Computed values

HISS run on V_O–2H complex near the Al₂O₃/GaN(0001) interface, amorphous Al₂O₃ on GaN(0001) (Ga face), interface no. 1, 0.8 Å from the interface into the Al₂O₃ (remark: one site in one model; one charge is only metastable; the same calculation in HSE06 missed its lab check) finished: +2/+1 CTL relative to the GaN VBM = 4.36 eV
r²SCAN run on (V_O + H) near the interface of polar-oriented GaN with overlying SiO₂, amorphous SiO₂ on GaN(0001) (Ga face), interface no. 1, 2.5 Å from the interface into the SiO₂ (remark: one site in one model; a metastable level in HSE06; the passivant doesn't stay bonded at the defect; the same calculation in HSE06 missed its lab check) finished: 0/-1 CTL relative to the GaN VBM = 1.56 eV